First-principles data

LDA gives Ba2CoLiN (P4/mmm) an enthalpy of formation of -0.4 eV per atom.